1. SnGe3O8 [P2/m], N substituting for O (site 3 of 4), 1 in 32: DFT-r2SCAN total magnetic moment per cell 1 μ_B, largest atomic spin magnetic moment 0.737 μ_B